Simulation summary

amorphous InGaZnO4, O atom (neighbours Ga at 1.85 Å (which has 4 O), Ga at 1.85 Å (3 O), In at 2.14 Å (6 O); 2.84 Å from the defect) at an O vacancy holding one H (charge 0; as H on metal; the missing O was bonded to 1 In, 1 Ga and 2 Zn; nearest metals Ga at 2.0 Å, Zn at 2.2 Å, In at 2.3 Å, Zn at 2.4 Å and In at 3.5 Å) | HSE06 on r²SCAN geometries (remark: a learned potential made the glass; it may ionize in a larger cell; this form is never the stable one in HSE06) | s-channel spin population in the atom's projector augmented-wave sphere: 0.007 electrons | p-electron spin moment of the atom within its PAW sphere: 0.038 electrons